Simulation summary

Ba3NTe [Pm-3m] | r2SCAN | net magnetic moment μ: 0.0 Bohr magnetons per atom
HfNi2Si2 [I4/mmm] | r2SCAN | density ρ: 8.76 g cm⁻³ | E_hull (compound itself excluded from the hull): -8 meV atom⁻¹ | cohesive energy E_c: 5.78 eV/atom | total density of states (TDOS) at E_F: 0.47 per eV per atom
Zn8Be8Ge15WN32(101) slab [P-4] | r2SCAN | surface energy σ: 1.8 J/m²
LaZr2N3 [P-3m1], (01-11) surface | r2SCAN | surface energy σ: 1.6 J/m²